Simulation summary

compound & space group & theory & result \\
\hline
Ca3In11 & Immm & DFT-r2SCAN & states at the Fermi level per eV per atom of its element (Ca 3d) 0.29; states at the Fermi level per eV per atom of its element (In 5s) 0.096; states at the Fermi level per eV per atom of its element (In 5p) 0.25 \\
NiRuCuSi & F-43m & DFT-r2SCAN & states at the Fermi level per eV per atom of its element (Ni 3d) 0.50; states at the Fermi level per eV per atom of its element (Ru 4d) 0.82; states at the Fermi level per eV per atom of its element (Cu 3d) 0.18; states at the Fermi level per eV per atom of its element (Si 3p) 0.10 \\
Nb5Ga4 & P63/mcm & DFT-r2SCAN & states at the Fermi level per eV per atom of its element (Nb 4d) 0.52; states at the Fermi level per eV per atom of its element (Ga 4s) 0.011; states at the Fermi level per eV per atom of its element (Ga 4p) 0.14 \\
LaMgNi2Zn2 & P-3m1 & DFT-r2SCAN & states at the Fermi level per eV per atom of its element (La 5d) 0.61; states at the Fermi level per eV per atom of its element (La 4f) 0.084; states at the Fermi level per eV per atom of its element (Ni 3d) 0.36; states at the Fermi level per eV per atom of its element (Zn 3d) 0.007 \\
SrRuZnGa2 & P4/mmm & DFT-r2SCAN & states at the Fermi level per eV per atom of its element (Sr 4d) 0.60; states at the Fermi level per eV per atom of its element (Ru 4d) 0.32; states at the Fermi level per eV per atom of its element (Zn 3d) 0.007; states at the Fermi level per eV per atom of its element (Ga 4s) 0.010; states at the Fermi level per eV per atom of its element (Ga 4p) 0.21 \\
Co4Ge5 & P-4c2 & DFT-r2SCAN & states at the Fermi level per eV per atom of its element (Co 3d) 0.10; states at the Fermi level per eV per atom of its element (Ge 4s) 0.005; states at the Fermi level per eV per atom of its element (Ge 4p) 0.026 \\
SrNi4In & F-43m & DFT-r2SCAN & states at the Fermi level per eV per atom of its element (Sr 4d) 0.12; states at the Fermi level per eV per atom of its element (Ni 3d) 0.58; states at the Fermi level per eV per atom of its element (In 5s) 0.074; states at the Fermi level per eV per atom of its element (In 5p) 0.16 \\
ZrCoRhAl & F-43m & DFT-r2SCAN & states at the Fermi level per eV per atom of its element (Zr 4d) 0.33; states at the Fermi level per eV per atom of its element (Co 3d) 0.24; states at the Fermi level per eV per atom of its element (Rh 4d) 0.29; states at the Fermi level per eV per atom of its element (Al 3p) 0.24 \\
ScNbCoRu & P4mm & DFT-r2SCAN & states at the Fermi level per eV per atom of its element (Sc 3d) 0.42; states at the Fermi level per eV per atom of its element (Nb 4d) 1.11; states at the Fermi level per eV per atom of its element (Co 3d) 0.35; states at the Fermi level per eV per atom of its element (Ru 4d) 0.34 \\
LaCu2Zn5 & Immm & DFT-r2SCAN & states at the Fermi level per eV per atom of its element (La 5d) 1.14; states at the Fermi level per eV per atom of its element (La 4f) 0.11; states at the Fermi level per eV per atom of its element (Cu 3d) 0.088; states at the Fermi level per eV per atom of its element (Zn 3d) 0.008 \\
LaCrGa5 & P4/mmm & DFT-r2SCAN & states at the Fermi level per eV per atom of its element (La 5d) 0.26; states at the Fermi level per eV per atom of its element (La 4f) 0.10; states at the Fermi level per eV per atom of its element (Cr 3d) 0.48; states at the Fermi level per eV per atom of its element (Ga 4s) 0.045; states at the Fermi level per eV per atom of its element (Ga 4p) 0.23 \\
ScHf3Rh4 & Pmmm & DFT-r2SCAN & states at the Fermi level per eV per atom of its element (Sc 3d) 0.48; states at the Fermi level per eV per atom of its element (Hf 5d) 0.70; states at the Fermi level per eV per atom of its element (Rh 4d) 0.53 \\
La2Pt4Sn3Bi & P-4m2 & DFT-r2SCAN & states at the Fermi level per eV per atom of its element (Bi 6p) 0.27 \\
TiNb4Tc5 & P4/mmm & DFT-r2SCAN & states at the Fermi level per eV per atom of its element (Ti 3d) 0.21; states at the Fermi level per eV per atom of its element (Nb 4d) 0.18; states at the Fermi level per eV per atom of its element (Tc 4d) 0.24 \\
Y6SiAs2Se3 & C2/m & DFT-r2SCAN & states at the Fermi level per eV per atom of its element (Y 4d) 0.47; states at the Fermi level per eV per atom of its element (Si 3p) 0.10; states at the Fermi level per eV per atom of its element (As 4s) 0.003; states at the Fermi level per eV per atom of its element (As 4p) 0.068; states at the Fermi level per eV per atom of its element (Se 4p) 0.063 \\
Ba2Cu2Al & Immm & DFT-r2SCAN & states at the Fermi level per eV per atom of its element (Ba 5d) 0.92; states at the Fermi level per eV per atom of its element (Cu 3d) 0.11; states at the Fermi level per eV per atom of its element (Al 3p) 1.09 \\
Mg8In2Ga & Immm & DFT-r2SCAN & states at the Fermi level per eV per atom of its element (In 5s) 0.046; states at the Fermi level per eV per atom of its element (In 5p) 0.43; states at the Fermi level per eV per atom of its element (Ga 4s) 0.048; states at the Fermi level per eV per atom of its element (Ga 4p) 0.39 \\
BaPuO2 & R-3m & r2SCAN+U & states at the Fermi level per eV per atom of its element (Ba 5d) 0.66; states at the Fermi level per eV per atom of its element (Pu 6d) 0.21; states at the Fermi level per eV per atom of its element (Pu 5f) 0.31; states at the Fermi level per eV per atom of its element (O 2p) 0.021 \\
MgMnRh4Ga2 & P4/mmm & DFT-r2SCAN & states at the Fermi level per eV per atom of its element (Mn 3d) 0.38; states at the Fermi level per eV per atom of its element (Rh 4d) 0.58; states at the Fermi level per eV per atom of its element (Ga 4s) 0.033; states at the Fermi level per eV per atom of its element (Ga 4p) 0.15 \\
Y20Ge12C & P2/m & DFT-r2SCAN & states at the Fermi level per eV per atom of its element (Y 4d) 0.69; states at the Fermi level per eV per atom of its element (Ge 4s) 0.007; states at the Fermi level per eV per atom of its element (Ge 4p) 0.093; states at the Fermi level per eV per atom of its element (C 2p) 0.15 \\
Sc5Ni2Si & I4/mcm & DFT-r2SCAN & states at the Fermi level per eV per atom of its element (Sc 3d) 1.04; states at the Fermi level per eV per atom of its element (Ni 3d) 0.33; states at the Fermi level per eV per atom of its element (Si 3p) 0.23 \\
LaNiIrSnP & P4/nmm & DFT-r2SCAN & states at the Fermi level per eV per atom of its element (La 5d) 0.56; states at the Fermi level per eV per atom of its element (La 4f) 0.082; states at the Fermi level per eV per atom of its element (Ni 3d) 0.36; states at the Fermi level per eV per atom of its element (Ir 5d) 0.29; states at the Fermi level per eV per atom of its element (Sn 5s) 0.067; states at the Fermi level per eV per atom of its element (Sn 5p) 0.18 \\
La6Si2AsI3 & C2/m & r2SCAN+rVV10 & states at the Fermi level per eV per atom of its element (La 5d) 0.77; states at the Fermi level per eV per atom of its element (La 4f) 0.081; states at the Fermi level per eV per atom of its element (Si 3p) 0.080; states at the Fermi level per eV per atom of its element (As 4s) 0.001; states at the Fermi level per eV per atom of its element (As 4p) 0.041; states at the Fermi level per eV per atom of its element (I 5p) 0.043 \\
BaGdB12 & P4/mmm & DFT-r2SCAN & states at the Fermi level per eV per atom of its element (Ba 5d) 0.11; states at the Fermi level per eV per atom of its element (Gd 5d) 0.35; states at the Fermi level per eV per atom of its element (Gd 4f) 0.18; states at the Fermi level per eV per atom of its element (B 2p) 0.042 \\